Calculated properties

We ran LDA on Ge3Si (P2_1/m, monoclinic) ((001) biaxial strain, ε = +2%) and found that its wavenumber of the lowest-lying optical phonon at the Brillouin zone centre (negative if imaginary) is 60.96 1/cm. When Y4SnPTe2 (P2/m, monoclinic) is calculated with SevenNet-0 (machine-learned potential), the wavenumber of the lowest-lying optical phonon at the Brillouin zone centre (negative if imaginary) is 52.74 1/cm. When LuCu3P2 (P-3m1, trigonal) is calculated with HSE, the wavenumber of the lowest-lying optical phonon at the Brillouin zone centre (negative if imaginary) is 85.95 1/cm. When C4H3N3 (Pc, monoclinic) (under 1.5 GPa) is calculated with r2SCAN+D3(BJ), the wavenumber of the lowest-lying optical phonon at the Brillouin zone centre (negative if imaginary) is 73.40 1/cm.